DFT results

| crystal | space group | system | method | remark | result |
|---|---|---|---|---|---|
| 4H-silicon carbide | - | H–C complex (Hᵢ–C_Si), 4H polytype, charge 0, spin 1/2, on the hexagonal site of Si, about Cs symmetry, nucleus: Si with 4 C at 1.88 to 1.94 Å, 3.05 Å from the atom with the most spin, mean of 2 alike | PBEsol on HSE06 geometries | - | atomic spin population (Voronoi partitioning) 0.016 electrons |
| silicon-I | - | C–Au complex (Cᵢ–Au_Si), charge -2, spin 1/2, about Cs symmetry, nucleus: Si with 4 Si at 2.33 to 2.37 Å, 3.29 Å from the atom with the most spin, mean of 2 alike | DD-PBE0 on HSE06 geometries | another electronic state than HSE06's | atomic spin population (Voronoi partitioning) 0.026 electrons |
| quartz (silica) | P3₂21 | Cu-for-Si substitution (Cu_Si), charge -2, spin 1/2, about C2 symmetry, nucleus: Si with 4 O at 1.59 to 1.62 Å, 5.94 Å from the atom with the most spin, mean of 2 alike | PBEsol on HSE06 geometries | - | atomic spin population (Voronoi partitioning) 0.000 electrons |
| monoclinic HfO2 | P21/c | Mo on Hf's site, charge -2, spin 1, about C1 symmetry, nucleus: Hf with 7 O at 1.99 to 2.28 Å, 3.93 Å from the atom with the most spin | r2SCAN on HSE06 geometries | this charge is never the stable one | atomic spin population (Voronoi partitioning) 0.008 electrons |
| β-silicon nitride | - | Au-for-Si substitution (Au_Si), charge -2, spin 1/2, about C1 symmetry, nucleus: Si with 4 N at 1.66 to 1.75 Å, 3.17 Å from the atom with the most spin | hybrid DFT (HSE06) | - | atomic spin population (Voronoi partitioning) 0.004 electrons; atomic s spin population ρs (PAW sphere) -0.001 electrons; d contribution to the site's PAW-sphere spin magnetisation 0.004 electrons |